Within PET-OMat-S (machine-learned potential), Mo3Cr5 (P4/mmm) is found to have a modulus of rigidity (Hill average) of 102.1 GPa, a Young's modulus E in the Hill approximation of 266.4 GPa, a C11 of 410.4 GPa, a C12 of 127.8 GPa, a C13 of 139.2 GPa and a C33 of 415.2 GPa.

Within rVV10, MgHg2Cl6 (C2/m) is found to have an effective mass of electrons of 0.38 m_0.